Calculated properties

- monoclinic ZrO2 in P21/c, Co on Zr's site, charge -2, spin 3/2, about C1 symmetry, nucleus: Co with 6 O at 2.06 to 2.32 Å, part of the defect and with the most spin: DD-PBE0 on HSE06 geometries local spin population from Voronoi analysis 2.750 electrons
- metal-insulator-metal stack (amorphous Ta$_{2}$O$_{5}$, TiN(001) electrodes, O excess of 5.2 atoms/nm²), interstitial O (1.8 Å into the amorphous Ta2O5 from the electrode's outer plane; nearest its centre are O at 0.0 Å, Ti at 1.8 Å and Ti at 1.9 Å) in a stack: PBEsol on r2SCAN geometries (remark: atoms' shifts narrowly missed their lab check; one small model of the interface; includes a wider rearrangement of the stack) defect-induced initial-state O 1s CLS of a single atom at 3.1 Å from the centre of the defect -0.08 eV, defect-induced initial-state Ta 4f CLS of a single atom at 3.3 Å from the centre of the defect -0.08 eV, defect-induced initial-state N 1s CLS of a single atom at 3.4 Å from the centre of the defect -0.15 eV, defect-induced initial-state Ta 4f CLS of a single atom at 3.4 Å from the centre of the defect 0.20 eV
- individual Al adatom at the Pd(111) B-step with triangular microfacets: DFT-PBEsol (remark: the same calculation in r2SCAN+rVV10 missed its lab check on metal adatoms; the program warned about an electronic state; one such structure, met by chance) E$_{ad}$ from the free atom, after surface incorporation or rearrangement -6.188 eV
- a-InZnO (In:Zn = 2:1), O atom (bonded to 2 In and 1 Zn; to 3 In and 1 Zn without the defect; 3.45 Å from the defect) at an O vacancy holding two H (charge +2; as one H on metal and a hydroxyl; the missing O was bonded to 4 In; nearest metals In at 1.9 Å, In at 2.4 Å, In at 2.5 Å, In at 2.9 Å and Zn at 3.5 Å): HSE06 on r2SCAN geometries (remark: such values missed their lab check; a learned potential made the glass) C_Q(¹⁷O) 3.86 MHz
- bare m-HfO$_{2}$(001) surface, O atom (bonded to C, and to 2 Hf of the surface) of intact adsorbed CO2, adsorbed at a surface density of 0.95 × 10¹⁴ per cm²: PBEsol ΔSCF on r2SCAN+rVV10 geometries (remark: its lab check passed, but had no case like this; the surface is metastable, as it has a lower form) BE(O 1s) relative to E$_{vac}$ of the surface prior to adsorption (single-line experimental calibration) 538.47 eV, oxygen 1s core-electron binding energy shift (ΔCEBE) from the same level in the substrate 2.28 eV
- a-InZnO (In:Zn = 1:2), O atom (bonded to 2 In and 2 Zn; 2.96 Å from the defect) at an O vacancy holding one H (charge -1; as H on metal; the missing O was bonded to 2 In and 2 Zn; nearest metals Zn at 1.9 Å, In at 2.1 Å, In at 2.3 Å, Zn at 2.7 Å and Zn at 3.2 Å): DFT-r2SCAN (remark: such values missed their lab check; a learned potential made the glass; it may ionize in a larger cell; metals trap two of the electrons, and in HSE06 such forms are almost never as stable as charge +1) C_Q(¹⁷O) 1.70 MHz, asymmetry parameter η of the electric field gradient tensor 0.88
- amorphous SiO$_{2}$ surface with OH at an areal density of 4.1 nm⁻², C atom (in a molecule with no bond to the surface; bonded to H and 2 C; one of 5 alike) of intact adsorbed benzaldehyde, adsorbed at a surface density of 0.69 × 10¹⁴ per cm²: PBEsol ΔSCF on r2SCAN+rVV10 geometries (remark: not checked against measurements; one small patch, and a learned potential made the glass; the surface is metastable, as it has a lower form; at best metastable, as a reacted form is lower) core-level C 1s binding-energy shift (relative to C bonded to H and 2 C in gaseous benzaldehyde, a mean over 5 such atoms) -0.56 eV
- the reaction Ir(MeCp)(chd)* → Ir(chd)* + (MeCp)* on Ir(100), chd: 1,3-cyclohexadiene: optB88-vdW//rev-vdW-DF2 (remark: the same calculation in rev-vdW-DF2 missed its lab check) E$_{TS}$ relative to the gas-phase reactant -3.94 eV
- a-InGaO (In:Ga = 1:5), Ga atom (neighbours O at 1.81, 1.87 and 1.88 Å; H at 1.62 Å; nearest metal Ga at 3.09 Å; 1.62 Å from the defect) at an O vacancy holding two H (charge +2; as one H on metal and a hydroxyl; the missing O was bonded to 1 In and 2 Ga; nearest metals Ga at 1.8 Å, Ga at 1.9 Å, In at 2.5 Å, Ga at 3.2 Å and Ga at 3.6 Å): DFT-r2SCAN (remark: such values missed their lab check; a learned potential made the glass) ⁷¹Ga QCC (C_Q) 14.5 MHz, asymmetry parameter η of the electric field gradient tensor 0.87
- shorted metal-ferroelectric-metal structure of Pca2_1 HfO$_{2}$(001) with Mo(110) as top and bottom electrodes, 8 cation planes thick, bcc Mo strained to fit the film, abrupt single-domain model, polarization counted from cubic fluorite, with 1/2 N added for each outermost cation at its top interface, polarized away from the top interface, planes counted from the interface that the polarization points away from: r2SCAN+rVV10 (remark: not checked against measurements) polar cation–anion off-centring along the film normal in cation layer 2 0.29 Å, polar cation–anion off-centring along the film normal in cation layer 3 0.30 Å, polar cation–anion off-centring along the film normal in cation layer 4 0.30 Å, polar cation–anion off-centring along the film normal in cation layer 5 0.31 Å, polar cation–anion off-centring along the film normal in cation layer 6 0.31 Å, polar cation–anion off-centring along the film normal in cation layer 7 0.31 Å
- 2H-WSe2 (P63/mmc) with P on 1% of the Se sites (3.2×10²⁰ cm⁻³), bulk layered crystal, periodic array of neutral dopants, at the undoped r2SCAN+rVV10 lattice: r2SCAN on r2SCAN+rVV10 geometries (remark: the same calculation in HSE06 missed its lab check) rigid-band optical mass change on switching on spin-orbit coupling (undoped host at the same hole concentration) -13 %
- pre-reactive complex for the protonolysis reaction Hf(NH$_{2}$)$_{3}$Cl + NH$_{3}$ → Hf(NH$_{2}$)$_{4}$ + HCl in the gas phase, spin multiplicity 1: ωB97X-D3(BJ) Hf–Cl distance (bond broken in the reaction) 2.43 Å, hafnium-chlorine bond order from Mayer analysis for the bond that the reaction breaks 0.91, H–N distance (bond broken in the reaction) 1.02 Å, hydrogen-nitrogen bond order from Mayer analysis for the bond that the reaction breaks 0.97, Hf–N separation for the bond created by the reaction 2.46 Å, Mayer bond order of the new Hf–N bond made by the reaction 0.29
- amorphous InGaZnO_x (In/Ga/Zn molar ratio 1/2/1), O atom (bonded to 2 In, 1 Ga and 1 Zn; 2.23 Å from the defect) at interstitial H (charge -1; as a hydroxyl; nearest metals Zn at 2.2 Å, Ga at 2.2 Å, In at 2.7 Å, Zn at 2.8 Å and Ga at 3.1 Å): HSE06 on r2SCAN geometries (remark: such values missed their lab check; a learned potential made the glass; metals trap two of the electrons, and in HSE06 such forms are almost never as stable as charge +1; the sign means little, as η is near 1) C_Q(¹⁷O) 2.55 MHz
- silicon-I, Al$_{Si}$–Sb$_{Si}$ complex, global-minimum configuration found for each charge state: DFT-r2SCAN lowest eigenvalue of the elastic dipole tensor in charge state 0 (positive for lattice expansion) 9.3 eV, P$_{2}$ (q = 0), elastic dipole tensor eigenvalue with P$_{1}$ ≤ P$_{2}$ ≤ P$_{3}$ (positive for expansion) 10.2 eV, highest principal component of the elastic dipole tensor, P$_{max}$ (charge state 0, positive for expansion of the host) 10.2 eV
- 4H-silicon carbide, pair made of a vanadium-on-Si substitution and a vacant C site, 4H polytype, charge 0, spin 1/2, on the hexagonal site of C and the hexagonal site of Si, about Cs symmetry, nucleus: Si with 4 C at 1.87 to 1.90 Å, 3.13 Å from the atom with the most spin, mean of 4 alike: r2SCAN on HSE06 geometries local spin population from Voronoi analysis 0.006 electrons
- SiO$_{2}$/Si$_{0.75}$Ge$_{0.25}$(001) stack with the Si$_{0.75}$Ge$_{0.25}$ coherently strained to silicon, Si atom (bonded to 1 H at 1.48 Å, 2 O at 1.64 to 1.65 Å and 1 Si at 2.31 Å; bonded to the added H; 0.2 Å into the Si0.75Ge0.25 from the interface) at interstitial H (charge 0; spin moment 1 μB; 0.6 Å into the amorphous SiO2 from the interface) in a stack: PBEsol ΔSCF on HSE06 geometries (remark: atoms' shifts narrowly missed their lab check; one small model of the interface; the alloy is an ordered stand-in; the mean of any spin-split line; includes a wider rearrangement of the stack; the frozen core made Si's shifts 12% too large in test molecules) Si 2p BE shift vs. the same atom without the defect -0.25 eV
- transfer of one oxygen atom from N$_{2}$O* to the surface, leaving N$_{2}$*, on Mo(110) initially covered with 2.3 Cp rings/nm², A = 1.75 nm²: r2SCAN+rVV10//rev-vdW-DF2 (remark: not checked against measurements; an adsorbed state may be short-lived; it may split as it lands) reaction energy at infinite separation of the adsorbed species -3.24 eV
- SiH2(NHtBu)2 adsorbed on chlorinated rutile TiO2(110), with 2.6 terminal Cl and 2.6 bridging Cl per nm², coverage 0.44 × 10¹⁴ cm⁻², molecular state: r2SCAN+rVV10 (remark: at best metastable, as a reacted form is lower in r2SCAN+rVV10; a bond of the surface opens) E$_{def}$(surface) 0.19 eV, adsorbate distortion energy 0.14 eV, adsorbate-surface interaction energy relative to the deformed fragments -1.69 eV, adsorption energy contribution from nonlocal vdW correlation -0.73 eV
- Ru$_{36}$Si$_{24}$O$_{40}$ with an amorphous structure, generated by melt quenching: DFT-PBEsol (remark: its elements have begun to separate, so it may depend on the cell's size; a learned potential made the glass) DOS at the Fermi level 0.45 states/(eV atom)
- the reaction ZrCpCl3* → ZrCl3* + (Cp)* on Al-terminated D023-ZrAl3(110): harmonic transition-state theory on rev-vdW-DF2 (remark: this method missed its lab check on barriers; DFT didn't follow the whole path) log10 of the forward rate coefficient in s⁻¹ at 200 °C 0.5, log10 of the forward rate coefficient in s⁻¹ at 300 °C 2.8, log10 of the forward rate coefficient in s⁻¹ at 400 °C 4.4, log10 of the reverse rate coefficient in s⁻¹ per surface site at 300 °C, for unit coverages of the reacting species 5.5, log10 γ at 300 °C, γ = reaction probability per gas-surface collision -1.8
- monoclinic-phase (001) HfO$_{2}$ on top of a-SiO$_{2}$, Hf atom (bonded to 6 O at 2.03 to 2.24 Å and 1 Si at 3.08 Å; 2.1 Å from the defect's centre; 1.0 Å into the monoclinic HfO2 from the interface) at an O vacancy (charge 0; 0.6 Å into the amorphous SiO2 from the interface) in a stack: PBEsol ΔSCF on HSE06 geometries (remark: atoms' shifts narrowly missed their lab check; one small model of the interface; the frozen core made Hf's shifts 21% too large in test molecules) Hf 4f BE shift vs. the same atom without the defect -0.02 eV, Hf 4f binding-energy shift excluding final-state screening, vs. the same atom with no defect 0.18 eV, final-state (screening) contribution to the Hf 4f binding energy shift relative to the same atom in the defect-free structure -0.20 eV
- gas-phase reaction TaF$_{5}$ + HBr → TaBrF$_{4}$ + HF: CCSD(T)//ωB97X-D3(BJ) (remark: the same calculation in ωB97M-V missed its lab check on activation energies; the saddle lies below the separated products; its basis overbinds saddles with such heavy atoms, so the barrier is probably too low) enthalpy barrier at 298 K with respect to the free reactants on the singlet potential energy surface 19.6 kJ/mol
- W(110) (clean surface), surface W atom (bonded to 10 W, and to Ga and C of the adsorbate; 0.1 Å above the adsorbate-free surface's top heavy atom) beside the adsorbed product of the step GaMe3 → GaMe2* + Me*, adsorbed at a surface density of 0.88 × 10¹⁴ per cm²: RPBE ΔSCF on r2SCAN+rVV10 geometries (remark: its lab check passed, but had no case like this; the product may have lower forms) W 4f7/2 core-level binding energy (CLBE, Fermi-level reference, aligned to one measured peak) 31.33 eV, tungsten 4f7/2 core-electron binding energy shift (ΔCEBE) from the same level in the substrate -0.07 eV
- Hf substituting for Ga near the a-HfO$_{2}$/a-InGa$_{3}$Zn$_{2}$O$_{8}$ interface, at a depth of 1.3 Å in amorphous InGa$_{3}$Zn$_{2}$O$_{8}$ from interface 1, 5-fold coordinated by O: DFT-HSE06 (remark: one site in one model) total spin magnetisation in charge state +1 0.00 μB, Hf–O bond length, the shortest bond of the Hf atom, in charge state +1 2.017 Å, IAO atomic charge of Hf for the defect in charge state +1 1.53 e